r²SCAN+rVV10 run on silver tin telluride Ag2Sn3Te4 (#12) finished: effective mass of electrons = 0.13 m_e
r²SCAN+U run on Ca1 Cr1 Ge2 O6 (#14) finished: effective mass of electrons = 0.48 m_e
r²SCAN+U+rVV10 run on Br9 Ge1 Mn2 Rb3 (#164) finished: effective mass of electrons = 0.38 m_e
DFT-r2SCAN run on beryllium phosphide BeP2 (#15) finished: effective mass of electrons = 0.47 m_e
r²SCAN+rVV10 run on C16H8I2N2O2 (#14) finished: effective mass of electrons = 9.30 m_e
r²SCAN+rVV10 run on C10H16Ag2I4N4 (#2) finished: effective mass of electrons = 2.30 m_e
r²SCAN+rVV10 run on silver gallium chloride AgGaCl4 (#112) finished: effective mass of electrons = 0.47 m_e
DFT-r2SCAN run on LiAgC2 (P-6m2) finished: effective mass of electrons = 0.34 m_e